Computed values

Calculations on monoclinic BiIr₅ (C2/m, No. 12) with r²SCAN yield a magnetic moment of 0.0 μB per atom.
With r²SCAN+U, we obtain for Mg2VO3 (Pmma) a magnetic moment of 0.0 μB per atom.
Calculations on Au2ScRuO6 (Pmma) with r²SCAN (remark: the magnetic order is undecided) yield a magnetic moment of 0.1 μB per atom.
Calculations on ZrVTe4 (P-1) with r²SCAN+rVV10 (remark: the magnetic order is undecided) yield a magnetic moment of 0.2 μB per atom.
Calculations on monoclinic AgHf₂Se₄ (P2/m, No. 10) with r²SCAN+rVV10 yield a magnetic moment of 0.0 μB per atom.
With r²SCAN+rVV10, we obtain for Zn2ZrTiTe6 (P-3m1) a magnetic moment of 0.0 μB per atom.
Calculations on monoclinic O₅Pt₂W (Pm, No. 6) with r²SCAN (remark: the magnetic order is undecided) yield a magnetic moment of 0.0 μB per atom.
Calculations on monoclinic Cu₃O₅Si (P2₁/m, No. 11) with r²SCAN (remark: the magnetic order is undecided) yield a magnetic moment of 0.0 μB per atom.